| formula | symmetry | system | functional | hole mobility μh at 600 K along the second-highest-mobility axis (AMSET) [cm² V⁻¹ s⁻¹] | relative contribution of polar optical phonons to hole scattering in the pure crystal at 600 K [%] | 1/τ_POP (holes, pure crystal, 600 K) [per ps] | hole mobility at p = 10¹⁹ cm⁻³ and 600 K (AMSET) [cm² V⁻¹ s⁻¹] | AMSET electrical conductivity at 600 K for a hole concentration of 10¹⁹ cm⁻³ [S/cm] | maximum p-type power factor along the best axis at 600 K from AMSET [μW/(cm K²)] |
|---|---|---|---|---|---|---|---|---|---|
| Ge2SeS | Pmc2_1, #26 | temperature: 600, carriers: holes, doping: 19 | r2SCAN | 10 | 84 | 150.9 | 9 | 14 | 23.2 |